[r2SCAN+rVV10] CsCuCl2 (I-4m2): magnetic moment = 0.00 μB/atom